Simulation summary

- Ga₅PtBa₂ [Cmcm]: r2SCAN meta-GGA CIELAB lightness 77, CIE a* 2, b* (CIELAB color) 0.00, CIELAB chroma 2
- SnGa₃Sr [Imm2]: r2SCAN meta-GGA average Bader charge of Sr 1.42 e, average Bader charge of Ga -0.28 e, average Bader charge of Sn -0.57 e